Simulation summary

cubic In2O3, V(In)-V(O), q = 0, S = 1/2, 6-fold coordinated In site with a mean O–In distance of 2.19 Å, approximate C1 symmetry / r2SCAN on HSE06 geometries (remark: this charge is never the stable one) / spin population summed over all In atoms: -0.02 electrons / spin population summed over all O atoms: 1.02 electrons